r2SCAN meta-GGA predicts that ZrO2 in the polar orthorhombic Pca2_1 structure with Ga replacing 6.25% and Sc replacing 6.25% of the cations, charge-balanced by vacancies on 3.12% of the O sites (all stresses relaxed to zero, one SQS model Zr28Ga2Sc2O62, homogeneous (not domain-wall) switching with polar and spacer layers swapped) (remark: the same calculation in r2SCAN+rVV10 missed its lab check; the polar phase is strongly distorted; real films switch at far lower fields) has an intrinsic coercive field for forward switching, from the steepest slope of the energy path of 8.2 MV/cm and an Ec (intrinsic, max. path slope, backward) of 3.0 MV/cm.
transition-state theory on optB88-vdW//r2SCAN+rVV10 gives HfCl4 adsorbed on a full inhibitor layer of acetic acid (bound by AcOH + OH* → C2H3O2* + H2O; 3.8 per nm²), less one molecule per cell, on disordered RuO2/Ru(0001) with 3.8 OH nm⁻², a stand-in for ruthenium's native oxide (surface cell area 1.57 nm², p = 10 Pa) (remark: not checked against measurements; a better pose may have been missed; its electronic state is in doubt; one patch of a glass that a learned potential made; the reference layer relaxed to a lower form; with estimated vibrations) a common logarithm of the fraction of sites occupied by the intact molecule at equilibrium at 250 °C, disregarding reactions of 0.0.